Simulation summary

Fe9PtPdNi in Pm | r2SCAN | N(E) within ~0.4 eV of EF: 0.841 states/eV per atom | spin polarisation of the electronic states near the Fermi level: -69.35 % | maximum local spin moment: 2.930 μ_B